First-principles data

| Crystal | Symmetry | System | Method | Remark | Result |
|---|---|---|---|---|---|
| Mg3La4 | Cmmm, orthorhombic | substitutional Cd on the Mg site, site fraction 1/12 | r²SCAN | - | length of lattice vector a 6.157 Å; unit cell dimension b 10.68 Å; c-axis lattice parameter 6.778 Å; avg. dopant–NN distance (4 neighbors) 3.067 Å; relative variation of the volume per atom -0.705 % |
| MnCoGa | I4mm | - | GGA-PBEsol | - | length of lattice vector a 2.959 Å; c-axis lattice parameter 8.280 Å; D_calc 8.410 g/cm^3; average nearest-neighbour interatomic distance 2.477 Å; closest atom–atom distance 2.471 Å |
| Cs2PtF6 (cesium hexafluoroplatinate(IV)) | Fm-3m, cubic | (110) facet, d_slab = 9.5 Å | PBE0@PBE | - | calculated electronic band gap 5.4 eV |
| Ni6In2N | Fm-3m, cubic | - | mBEEF | doubtful: the average over energy may be far from the value at the Fermi level itself, and can even change the other way | DOS within ~0.4 eV of EF 0.560 states/eV per atom |
| La4NP2Bi | Cmcm, orthorhombic | neutral missing P atom, 32-atom cell, μi = μi(pure element) | r²SCAN | - | defect formation energy 3.9 eV |
| β-MoGe2 | I4/mmm | - | optB88-vdW | - | DOS within ~0.4 eV of EF 0.291 states/eV per atom |
| HfZr3Ti4Mn4Ru4 | P-43m, cubic | - | GGA-PBEsol | - | formation energy per atom -0.4 eV/atom |
| RhCoCuAl3 | Amm2, orthorhombic | (010) facet, d_slab = 8.3 Å | PET-OMat-S (machine-learned potential) | - | specific surface energy 1.4 J/m² |